Simulation summary

Compound	Case	Functional	Remark	Result
fluorinated wurtzite ZnO(0001), with 5.6 bridging F per nm²	recoil ejection of Zn from the surface, kick along the outward normal to the Zn atom, which has 3 Zn-O and 2 Zn-F bonds to the surface and lies 1.10 Å below the highest atom, 1.08 nm² cell at 0 K, one trajectory after a recoil of 5.727 eV, the departing fragment being the kicked atoms with any ligands that hung on them, less any that have broken away	r2SCAN molecular dynamics	-	restoring force on the departing fragment at 14.23 fs 2.69 eV/Å; restoring force on the departing fragment at 26.84 fs 3.29 eV/Å; restoring force on the departing fragment at 44.58 fs 2.92 eV/Å; restoring force on the departing fragment at 71.58 fs 1.51 eV/Å; restoring force on the departing fragment at 119.58 fs -0.07 eV/Å; restoring force on the departing fragment at 173.58 fs -0.38 eV/Å
reconstructed F-terminated a-Al2O3 surface	recoil ejection of AlF from the surface, one trajectory at a recoil energy of 20.1 eV, collective outward-normal kick to AlF including bridging ligands, 3 Al-O and 1 F-Al surface bonds, Al 2.74 Å below the highest atom, 1.11 nm² cell, 0 K, departing species defined as the kicked atoms and any ligands hanging on them, excluding any that split off	r2SCAN molecular dynamics	a learned potential made the glass	restoring force on the departing fragment at 5.92 fs 4.18 eV/Å; restoring force on the departing fragment at 12.05 fs 5.17 eV/Å; restoring force on the departing fragment at 18.43 fs 6.18 eV/Å; restoring force on the departing fragment at 24.96 fs 6.54 eV/Å; restoring force on the departing fragment at 33.74 fs 6.70 eV/Å; restoring force on the departing fragment at 43.86 fs 4.36 eV/Å
initially bare amorphous HfO2 surface with O replaced by 2 Br (0.8 per nm²)	recoil ejection of Hf from the surface, kick along the outward normal to the Hf atom, which has 5 Hf-O and 1 Hf-Br bonds to the surface and lies 1.65 Å below the highest atom, 1.19 nm² cell at 0 K, one trajectory after a recoil of 19.2 eV, the departing fragment being the kicked atoms with any ligands that hung on them, less any that have broken away	r2SCAN molecular dynamics	a learned potential made the glass	restoring force on the departing fragment at 13.1 fs 5.76 eV/Å; restoring force on the departing fragment at 23.93 fs 5.32 eV/Å; restoring force on the departing fragment at 38.11 fs 4.36 eV/Å; restoring force on the departing fragment at 50.96 fs 2.52 eV/Å; restoring force on the departing fragment at 67.31 fs 4.78 eV/Å; restoring force on the departing fragment at 85.09 fs 9.00 eV/Å
Si(111):H (1 H per top Si) + 1.7 HF/nm²	recoil ejection of F from the surface, kick along the outward normal to the F atom, which has 1 F-Si bond to the surface and lies 0.10 Å below the highest atom, 1.15 nm² cell at 0 K, one trajectory after a recoil of 4.324 eV, the departing fragment being the kicked atoms with any ligands that hung on them, less any that have broken away	r2SCAN molecular dynamics	may be off, as the trajectory didn't conserve energy well	restoring force on the departing fragment at 8.28 fs 2.64 eV/Å; restoring force on the departing fragment at 17.27 fs 3.73 eV/Å; restoring force on the departing fragment at 35.27 fs 1.44 eV/Å; restoring force on the departing fragment at 56.27 fs 2.90 eV/Å; restoring force on the departing fragment at 101.27 fs 2.89 eV/Å; restoring force on the departing fragment at 218.27 fs 1.04 eV/Å
β-Si3N4(10-10), initially bare, with 2 N replaced by 3 O at 3.0 per nm²	recoil ejection of SiO from the surface, one trajectory at a recoil energy of 13.9 eV, collective outward-normal kick to SiO including bridging ligands, 2 Si-N, 1 Si-O and 1 O-Si surface bonds, Si 0.88 Å below the highest atom, 1.32 nm² cell, 0 K, departing species defined as the kicked atoms and any ligands hanging on them, excluding any that split off	r2SCAN molecular dynamics	-	restoring force on the departing fragment at 118.66 fs -5.27 eV/Å
(111) surface of copper, initially bare, with 4.6 nitrogen atoms added per square nanometer	recoil ejection of CuN from the surface, CuN with its shared ligands kicked outward normal to the surface, its Cu bonded to 8 surface Cu and 1 surface N atoms, its N atoms making 3 bonds to surface Cu, Cu 0.27 Å under the uppermost atom, 0.66 nm², 0 K, one run at 8.228 eV recoil, fragment being the kicked atoms carrying any ligands that held on, minus any that split away	r2SCAN molecular dynamics	-	restoring force on the departing fragment at 12.98 fs 3.18 eV/Å; restoring force on the departing fragment at 25.29 fs 4.43 eV/Å; restoring force on the departing fragment at 40.85 fs 4.32 eV/Å; restoring force on the departing fragment at 61.94 fs 1.02 eV/Å; restoring force on the departing fragment at 87.2 fs 1.21 eV/Å; restoring force on the departing fragment at 118.08 fs 0.26 eV/Å
α-cristobalite SiO2(101) with 4.9 F per nm², then modified (O replaced by 2 F: 3.7 per nm²)	recoil ejection of SiF3 from the surface, kick along the outward normal to the group SiF3 as a whole, which has 1 Si-O bond to the surface and whose Si lies 1.02 Å below the highest atom, 1.63 nm² cell at 0 K, one trajectory after a recoil of 10.96 eV, the departing fragment being the kicked atoms with any ligands that hung on them, less any that have broken away	r2SCAN molecular dynamics	-	restoring force on the departing fragment at 192.45 fs -2.33 eV/Å; restoring force on the departing fragment at 240.45 fs 0.65 eV/Å